First-principles data

When the gas-phase dissociation Nb(iPr)F4⁺ → NbF4⁺ + iPr is calculated with ωB97M-V//ωB97X-D3(BJ) (remark: not checked against measurements), the D(0 K) is 1.32 eV.

We ran ωB97M-V//ωB97X-D3(BJ) on the gas-phase dissociation YH(OiPr)2⁺ (rearranged) → Y(OiPr)2 + H⁺ (remark: not checked against measurements) and found that its D(0 K) is 9.31 eV.

When the gas-phase dissociation W(C2Me2)(CO)5⁻ (in loosely held pieces) → W(CO)5⁻ + MeC≡CMe (C2Me2: 2-butyne) is calculated with ωB97M-V//ωB97X-D3(BJ) (remark: not checked against measurements), the D(0 K) is 0.09 eV.

When the gas-phase dissociation Co(CO)2(NO)(PMe3)⁺ → Co(CO)2(NO) + PMe3⁺ is calculated with ωB97M-V//ωB97X-D3(BJ) (remark: not checked against measurements; spin-contaminated), the D(0 K) is 2.65 eV.

We ran ωB97M-V//ωB97X-D3(BJ) on the gas-phase dissociation BMe2(OPh)⁺ → BMe2⁺ + OPh (remark: not checked against measurements) and found that its D(0 K) is 2.69 eV.

When the gas-phase dissociation Hf(NHtBu)(OMe)3⁻ → Hf(NHtBu)(OMe)2 + OCH3⁻ is calculated with ωB97M-V//ωB97X-D3(BJ) (remark: not checked against measurements; the ion is at best metastable), the D(0 K) is 2.99 eV.

We ran ωB97M-V//ωB97X-D3(BJ) on the gas-phase dissociation GaCpMe2⁻ → GaCpMe⁻ (rearranged) + CH3 (remark: not checked against measurements) and found that its D(0 K) is 1.55 eV.

We ran ωB97M-V//ωB97X-D3(BJ) on the gas-phase dissociation B(iPr)3⁺ → B(iPr)2⁺ + iPr (remark: not checked against measurements) and found that its D(0 K) is 1.11 eV.

When the gas-phase dissociation Zr(OMe)4(OMe2)⁻ (in loosely held pieces) → Zr(OMe)4⁻ + Me2O is calculated with ωB97M-V//ωB97X-D3(BJ) (remark: not checked against measurements), the D(0 K) is 2.02 eV.

When the gas-phase dissociation ZrH(vinyl)3⁻ (rearranged) → ZrH(vinyl)2 + C2H3⁻ is calculated with ωB97M-V//ωB97X-D3(BJ) (remark: not checked against measurements), the D(0 K) is 3.17 eV.